formula	case	theory	remark	result
amorphous In-Ga-Zn oxide (In:Ga:Zn = 4:1:1)	O atom (bonded to 2 In, 1 Ga and 1 Zn at 1.83 to 2.33 Å), defect-free, quenched sample 7	r²SCAN with semicore states	such values missed their lab check; a learned potential made the glass	¹⁷O quadrupole coupling constant (C_Q) -3.13 MHz
aqueous-phase scission of the Si-O linkage by HF2⁻ in the Si(CH3)(OH)2-OSiH3 cluster representing an organosilicate low-κ dielectric	associative attack at 1 molar etchant, with 2 more water molecules included explicitly	ωB97M-V/C-PCM//B3LYP-D4	this method missed its lab check	maximum Gibbs energy rise from the reactants or any minimum to a later transition state at 25 °C 57.4 kJ/mol; log10(k_Eyring/s⁻¹) per bond at 25 °C with 1 mol/L etchant 2.7
initially bare Si(100), with buckled dimers (p(2×2)), after adsorbing 13.5 N per nm²	1.18 nm² cell	r²SCAN+rVV10	a rebuilt layer, which a real surface needn't reach	mean QTAIM (Bader) atomic charge in the starting surface, surface Si subsequently bonded to 1 added N 0.00 e; avg. Bader partial charge, surface Si carrying 1 added N, after modification 0.74 e; average initial length of the Si–Si back bonds left unbroken by the modification, for surface Si atoms that bond to 1 added N 2.363 Å; d_bb(Si–Si), mean over intact back bonds, after modification, surface Si bonded to 1 added N 2.562 Å
an N vacancy with added O near the interface of SiO2 on Si3N4	1.8 Å into the amorphous Si3N4 from interface 1	HSE06 hybrid DFT	one site in one model	total spin magnetic moment (q = 0) 1 Bohr magnetons; distance from the O atom to its nearest bonded neighbor, Si, in the 0 charge state 1.640 Å; IAO charge of the O atom, charge state 0 -0.90 e; Hirshfeld spin on the main spin-bearing atom, Si, q = 0 0.47 Bohr magnetons